Calculated properties

Crystal & Space group & Theory & Remark & Result \\
\hline
tetragonal AgCa$_2$ & I4/mmm & PBEsol & - & elastic constant C$_{13}$ 19.65 GPa; elastic constant C$_{33}$ 41.99 GPa; elastic constant C$_{44}$ 16.70 GPa; VRH Poisson's ratio 0.280; aggregate compressional wave velocity V$_P$ 3.710 km/s; transverse sound velocity v$_t$ of the polycrystalline aggregate 2.049 km/s \\
CaTlTeI & R3m & LDA & - & elastic constant C$_{13}$ 20.59 GPa; elastic constant C$_{33}$ 42.17 GPa; elastic constant C$_{44}$ 15.97 GPa; VRH Poisson's ratio 0.301 \\
rhombohedral ZnCaAsH & R-3m & PBEsol & - & elastic constant C$_{13}$ 25.79 GPa; elastic constant C$_{33}$ 102.1 GPa; elastic constant C$_{44}$ 42.24 GPa; VRH Poisson's ratio 0.203; aggregate compressional wave velocity V$_P$ 5.198 km/s; transverse sound velocity v$_t$ of the polycrystalline aggregate 3.174 km/s \\
Pt2Ni5 & I4/mmm & PBEsol & - & elastic constant C$_{13}$ 208.8 GPa; elastic constant C$_{33}$ 259.9 GPa; elastic constant C$_{44}$ 137.7 GPa; maximum atom-resolved spin moment 0.695 μ_B; VRH Poisson's ratio 0.330; aggregate compressional wave velocity V$_P$ 5.146 km/s \\
tetragonal CrScO$_4$ & I4$_1$/amd & PBEsol & - & elastic constant C$_{13}$ 113.8 GPa; elastic constant C$_{33}$ 314.5 GPa; elastic constant C$_{44}$ 43.91 GPa; maximum atom-resolved spin moment 0.764 μ_B; VRH Poisson's ratio 0.355; aggregate compressional wave velocity V$_P$ 7.640 km/s \\
TiV & P4/nmm & PBEsol & - & elastic constant C$_{13}$ 107.6 GPa; elastic constant C$_{33}$ 197.1 GPa; elastic constant C$_{44}$ 20.90 GPa; VRH Poisson's ratio 0.386; aggregate compressional wave velocity V$_P$ 5.839 km/s; transverse sound velocity v$_t$ of the polycrystalline aggregate 2.516 km/s \\
tetragonal Ni$_2$PtCo & P4/mmm & HSE06 & doubtful: the cell isn't fully relaxed & elastic constant C$_{13}$ 123.0 GPa; elastic constant C$_{33}$ 237.8 GPa; elastic constant C$_{44}$ 105.6 GPa; maximum atom-resolved spin moment 2.509 μ_B; VRH Poisson's ratio 0.299 \\
FrICl2 & R-3m, #166 & SG4 & - & elastic constant C$_{13}$ 3.83 GPa; elastic constant C$_{33}$ 20.78 GPa; elastic constant C$_{44}$ 5.00 GPa; VRH Poisson's ratio 0.252; aggregate compressional wave velocity V$_P$ 1.832 km/s; transverse sound velocity v$_t$ of the polycrystalline aggregate 1.055 km/s \\
tetragonal AlIr$_2$Mo & P4/mmm & PBEsol & - & elastic constant C$_{13}$ 208.4 GPa; elastic constant C$_{33}$ 411.7 GPa; elastic constant C$_{44}$ 200.1 GPa; VRH Poisson's ratio 0.255; aggregate compressional wave velocity V$_P$ 5.840 km/s; transverse sound velocity v$_t$ of the polycrystalline aggregate 3.347 km/s \\
trigonal TlBaAs & P3m1 & PBEsol & - & elastic constant C$_{13}$ 26.87 GPa; elastic constant C$_{33}$ 38.74 GPa; elastic constant C$_{44}$ 26.47 GPa; VRH Poisson's ratio 0.293; aggregate compressional wave velocity V$_P$ 2.820 km/s; transverse sound velocity v$_t$ of the polycrystalline aggregate 1.525 km/s \\
trigonal Be$_2$LiNaAs$_2$ & P-3m1 & PBEsol & - & elastic constant C$_{13}$ 13.55 GPa; elastic constant C$_{33}$ 45.18 GPa; elastic constant C$_{44}$ 20.44 GPa; VRH Poisson's ratio 0.196; aggregate compressional wave velocity V$_P$ 5.430 km/s; transverse sound velocity v$_t$ of the polycrystalline aggregate 3.339 km/s \\
tetragonal Ni$_2$PdPt$_3$Fe$_6$ & P4/mmm & r2SCAN & - & elastic constant C$_{13}$ 161.4 GPa; elastic constant C$_{33}$ 287.9 GPa; elastic constant C$_{44}$ 100.7 GPa; maximum atom-resolved spin moment 3.236 μ_B; VRH Poisson's ratio 0.323 \\
tetragonal AlAuS$_2$ & P4$_2$/m & PBEsol & - & elastic constant C$_{13}$ 8.25 GPa; elastic constant C$_{33}$ 72.23 GPa; elastic constant C$_{44}$ 6.28 GPa; VRH Poisson's ratio 0.241; aggregate compressional wave velocity V$_P$ 2.187 km/s; transverse sound velocity v$_t$ of the polycrystalline aggregate 1.278 km/s \\
tetragonal MnBaP & P4/nmm & PBEsol & - & elastic constant C$_{13}$ 13.88 GPa; elastic constant C$_{33}$ 36.65 GPa; elastic constant C$_{44}$ 3.78 GPa; maximum atom-resolved spin moment 1.563 μ_B; VRH Poisson's ratio 0.299 \\
tetragonal NbFeGe$_2$ & P4/nmm & PBEsol & - & elastic constant C$_{13}$ 112.1 GPa; elastic constant C$_{33}$ 230.8 GPa; elastic constant C$_{44}$ 104.2 GPa; maximum atom-resolved spin moment 2.482 μ_B; VRH Poisson's ratio 0.280; aggregate compressional wave velocity V$_P$ 5.796 km/s \\
rhombohedral SnSi$_6$C$_7$ & R3 & GFN1-xTB (tight binding) & - & elastic constant C$_{13}$ 88.27 GPa; elastic constant C$_{33}$ 414.1 GPa; elastic constant C$_{44}$ 110.3 GPa; VRH Poisson's ratio 0.237; H$_V$ (empirical estimate) 18.90 GPa \\
hexagonal Ca$_3$SeC$_3$ & P-6m2 & PBEsol & - & elastic constant C$_{13}$ 21.39 GPa; elastic constant C$_{33}$ 131.7 GPa; elastic constant C$_{44}$ 27.35 GPa; VRH Poisson's ratio 0.290; aggregate compressional wave velocity V$_P$ 5.888 km/s; transverse sound velocity v$_t$ of the polycrystalline aggregate 3.202 km/s \\
rhombohedral Mg$_2$BaP$_2$O$_8$ & R-3 & HISS+SOC & - & elastic constant C$_{13}$ 37.02 GPa; elastic constant C$_{33}$ 73.44 GPa; elastic constant C$_{44}$ 47.29 GPa; VRH Poisson's ratio 0.208 \\
tetragonal Ru$_2$VNb & P4/mmm & PBEsol & - & elastic constant C$_{13}$ 207.3 GPa; elastic constant C$_{33}$ 367.1 GPa; elastic constant C$_{44}$ 81.58 GPa; VRH Poisson's ratio 0.352; aggregate compressional wave velocity V$_P$ 6.124 km/s; transverse sound velocity v$_t$ of the polycrystalline aggregate 2.927 km/s \\
Hf4MnFe3 & P4/mmm & PBEsol & - & elastic constant C$_{13}$ 97.54 GPa; elastic constant C$_{33}$ 356.2 GPa; elastic constant C$_{44}$ 66.29 GPa; maximum atom-resolved spin moment 0.373 μ_B; VRH Poisson's ratio 0.298; aggregate compressional wave velocity V$_P$ 4.789 km/s \\
rhombohedral TlLaSeTe & R3m & PBEsol & - & elastic constant C$_{13}$ 26.02 GPa; elastic constant C$_{33}$ 49.24 GPa; elastic constant C$_{44}$ 25.01 GPa; VRH Poisson's ratio 0.275; aggregate compressional wave velocity V$_P$ 2.954 km/s; transverse sound velocity v$_t$ of the polycrystalline aggregate 1.646 km/s \\
hexagonal Co$_{11}$Ir$_3$ & P-6m2 & r2SCAN & - & elastic constant C$_{13}$ 144.2 GPa; elastic constant C$_{33}$ 422.6 GPa; elastic constant C$_{44}$ 88.19 GPa; maximum atom-resolved spin moment 2.070 μ_B; VRH Poisson's ratio 0.322 \\
ScMnRuSi2 & I-4m2 & PBEsol & - & elastic constant C$_{13}$ 119.6 GPa; elastic constant C$_{33}$ 273.4 GPa; elastic constant C$_{44}$ 75.26 GPa; maximum atom-resolved spin moment 2.450 μ_B; VRH Poisson's ratio 0.309; aggregate compressional wave velocity V$_P$ 6.712 km/s \\
tetragonal ZnPt$_4$Co & P4/mmm & PBEsol & - & elastic constant C$_{13}$ 194.8 GPa; elastic constant C$_{33}$ 323.4 GPa; elastic constant C$_{44}$ 102.4 GPa; maximum atom-resolved spin moment 1.939 μ_B; VRH Poisson's ratio 0.332; aggregate compressional wave velocity V$_P$ 4.571 km/s \\